Simulation summary

HISS run on RbLiBr2 in Immm, (100) surface, 4.3 Å film finished: ionisation energy = 7.44 eV
HSE06 run on alpha-Mg₂C₃(001) surface, t_film = 7.4 Å finished: ionisation energy = 4.12 eV
TASK run on BSe in R3m, No. 160, atomically thin sheet, layer count 2 finished: ionisation energy = 5.41 eV
HISS run on MnTiF6 in Fm-3m, (001) surface, 11.9 Å film finished: ionisation energy = 9.25 eV
r2SCAN run on TiCl₂, substitutional Zr impurity at the Ti site in a sheet, 1/12 substitution finished: ionisation energy = 4.37 eV
r2SCAN+D3(BJ) run on YCuBi₂(100) surface in P4/nmm, No. 129, t_film = 4.5 Å finished: ionisation energy = 4.09 eV
rVV10 run on Sb₆Se₄Te₅ in C2/m, No. 12, atomically thin sheet, number of layers: 1 finished: ionisation energy = 5.19 eV
r2SCAN run on HgMgTe2 in R3m, (11-20) surface, 4.6 Å film finished: ionisation energy = 5.70 eV
HISS run on Sb₃AsSe₆ in P2₁/m, No. 11, atomically thin sheet, number of layers: 1 finished: ionisation energy = 5.58 eV
TPSS run on GeS₂(010) surface in Fdd2, No. 43, t_film = 20.7 Å finished: ionisation energy = 6.31 eV
r2SCAN+D3(BJ) run on NbCoTe₂ in P3m1, No. 156, atomically thin sheet, number of layers: 1 (remark: doubtful) finished: ionisation energy = 4.93 eV
r2SCAN run on ordered Sc₀.₅Al₀.₅N, (001) slab, roughly 8 Å in thickness, a {100} face of the cubic parent, outermost scandium substituted with gallium finished: ionisation energy = 4.93 eV